Relaxed structures from a DFT study of gaseous Co(CO)2(NO)(NMe3); name: dicarbonyl(nitrosyl)(trimethylamine)cobalt

They can include metastable forms and fragments. An ion may have rearranged or come apart. Learned potentials proposed many of the starting structures.

The neutral form of Co(CO)2(NO)(NMe3) (5 C, 1 Co, 9 H, 2 N and 3 O atoms, singlet), relaxed in ωB97X-D3(BJ):
20
pbc="F F F"
Co 0.085 1.225 -0.956
C -1.702 1.56 -1.202
O -2.801 1.797 -1.404
C 0.588 2.527 0.234
O 0.921 3.37 0.929
N 1.073 0.896 -2.318
O 1.748 0.681 -3.259
C 1.386 -0.805 0.716
N 0.006 -0.485 0.317
C -0.548 -1.599 -0.467
C -0.816 -0.266 1.515
H 1.419 -1.724 1.332
H 1.806 0.029 1.294
H 2.002 -0.949 -0.182
H -1.577 -1.361 -0.771
H -0.556 -2.536 0.122
H 0.056 -1.746 -1.372
H -0.839 -1.169 2.154
H -1.844 -0.015 1.218
H -0.408 0.571 2.097

The cation of Co(CO)2(NO)(NMe3) (5 C, 1 Co, 9 H, 2 N and 3 O atoms, charge +1, doublet), relaxed in ωB97X-D3(BJ):
20
pbc="F F F"
Co 0.307 0.862 -1.064
C -1.457 1.52 -1.513
O -2.48 1.914 -1.774
C 0.957 2.435 -0.092
O 1.294 3.321 0.515
N 1.354 0.892 -2.539
O 1.687 1.263 -3.561
C 1.26 -1.003 0.921
N -0.053 -0.541 0.41
C -0.754 -1.674 -0.238
C -0.869 -0.031 1.532
H 1.129 -1.81 1.661
H 1.786 -0.167 1.403
H 1.872 -1.383 0.09
H -1.737 -1.345 -0.605
H -0.905 -2.5 0.478
H -0.159 -2.051 -1.083
H -1.035 -0.823 2.282
H -1.843 0.313 1.16
H -0.353 0.809 2.017

The anion of Co(CO)2(NO)(NMe3) (5 C, 1 Co, 9 H, 2 N and 3 O atoms, charge -1, doublet), relaxed in ωB97X-D3(BJ):
20
pbc="F F F"
Co 0.029 1.889 -1.222
C -1.721 2.073 -1.195
O -2.881 2.189 -1.137
C 0.496 2.896 0.142
O 0.779 3.544 1.071
N 1.02 0.958 -2.277
O 1.714 0.271 -2.981
C 1.423 -0.896 0.676
N 0.022 -0.709 0.395
C -0.507 -1.667 -0.543
C -0.788 -0.543 1.574
H 1.636 -1.854 1.212
H 1.791 -0.063 1.294
H 1.991 -0.887 -0.267
H -1.541 -1.393 -0.809
H -0.512 -2.712 -0.143
H 0.091 -1.646 -1.467
H -0.827 -1.458 2.214
H -1.818 -0.281 1.282
H -0.394 0.288 2.181

The neutral form of Co(CO)2(NMe3) (5 C, 1 Co, 9 H, 1 N and 2 O atoms, doublet), relaxed in ωB97X-D3(BJ):
18
pbc="F F F"
Co 0.719 1.391 -0.605
C 1.998 1.051 -1.813
O 2.822 0.869 -2.597
C 0.079 2.951 -0.017
O -0.309 3.977 0.336
C -1.085 -0.037 1.311
N -0.181 -0.346 0.192
C -0.944 -0.939 -0.915
C 0.862 -1.277 0.643
H -1.565 -0.955 1.704
H -1.863 0.661 0.973
H -0.518 0.445 2.119
H -1.687 -0.213 -1.279
H -1.475 -1.856 -0.595
H -0.262 -1.188 -1.739
H 0.423 -2.207 1.053
H 1.52 -1.529 -0.2
H 1.467 -0.799 1.427

The cation of Co(CO)2(NMe3) (5 C, 1 Co, 9 H, 1 N and 2 O atoms, charge +1, triplet), relaxed in ωB97X-D3(BJ):
18
pbc="F F F"
Co 0.574 1.369 -0.405
C -0.97 2.391 -1.025
O -1.877 2.959 -1.374
C 2 2.634 -0.653
O 2.832 3.378 -0.799
C -1.096 -0.378 1.215
N -0.05 -0.482 0.172
C -0.58 -1.221 -0.997
C 1.126 -1.203 0.721
H -1.398 -1.38 1.564
H -1.979 0.134 0.807
H -0.712 0.192 2.074
H -1.461 -0.701 -1.399
H -0.875 -2.245 -0.709
H 0.19 -1.286 -1.779
H 0.843 -2.219 1.043
H 1.908 -1.284 -0.047
H 1.525 -0.659 1.59

The anion of Co(CO)2(NMe3) (5 C, 1 Co, 9 H, 1 N and 2 O atoms, charge -1, singlet), relaxed in ωB97X-D3(BJ):
18
pbc="F F F"
Co 0.643 1.321 -0.616
C 1.85 1.232 -1.805
O 2.683 1.382 -2.636
C 0.21 2.909 -0.21
O 0.047 4.075 -0.067
C -1.095 -0.094 1.359
N -0.214 -0.412 0.235
C -0.977 -1.034 -0.847
C 0.867 -1.293 0.674
H -1.555 -1.014 1.79
H -1.884 0.59 1.019
H -0.518 0.425 2.137
H -1.735 -0.325 -1.209
H -1.482 -1.966 -0.504
H -0.299 -1.262 -1.679
H 0.469 -2.235 1.117
H 1.512 -1.525 -0.183
H 1.477 -0.772 1.425
